rhombohedral SiSn (No. 160)
functional: optB88-vdW
remark: doubtful: the gap is so narrow that the bands may be inverted
orientationally averaged effective hole mass (harmonic average): 0.052 m₀

tetragonal HgZnSiSe2S2 (No. 81), +3% (110) biaxial strain
functional: mBJ
orientationally averaged effective hole mass (harmonic average): 0.681 m₀